Q: What does r2SCAN+rVV10 give for an inhibitor layer of trimethoxy(propyl)silane (bound by Si(nPr)(OMe)3 + H* → SiC5H13O2* + CH4O) on amorphous Ta2O5 with 4.7×10¹⁴ OH/cm² (1.27 nm² supercell) (remark: this method missed its lab check on layers' densities and losses; one patch of a glass that a learned potential made; the slab has a lower form)?
A: The saturation uptake per unit area, until sites run out or further molecules gain over 0.5 eV less than the first is 1.6 molecules per nm².

Task: estimate the optB88-vdW//r2SCAN+rVV10 result for an inhibitor layer of butyltrihydroxysilane (bound by Si(nBu)(OH)3 → SiC4H11O3* + H*, opening a bond of the surface) on methylated amorphous SiO2 (a model of SiOCH), with 2.8 Si-CH3 and 1.4 OH per nm² (1.45 nm² cell) (remark: r2SCAN+rVV10 missed its lab check on layers' densities and losses; one patch of a glass that a learned potential made; the slab may have a lower form).
Answer: saturation uptake per unit area, until sites run out or further molecules gain over 0.5 eV less than the first 2.8 molecules per nm²

Q: What does RPBE//r2SCAN+rVV10 give for an inhibitor layer of trichloro(propyl)silane (bound by Si(nPr)Cl3 → SiC3H7Cl2* + Cl*) on bare Cu(111) slab (1.48 nm² supercell) (remark: r2SCAN+rVV10 missed its lab check on layers' densities and losses)?
A: The saturation uptake per unit area, until sites run out or further molecules gain over 0.5 eV less than the first is 1.3 molecules per nm².

Q: What does optB88-vdW//r2SCAN+rVV10 give for an inhibitor layer of butylphosphonic acid (bound by BuPO3H2 + OH* → PC4H10O3* + H2O) on amorphous HfO2 with 6.7 OH per nm² (1.19 nm² cell) (remark: r2SCAN+rVV10 missed its lab check on layers' densities and losses; one patch of a glass that a learned potential made; sensitive to the site; some protons have moved)?
A: The saturation uptake per unit area, until sites run out or further molecules gain over 1.2 eV less than the first is 4.2 molecules per nm².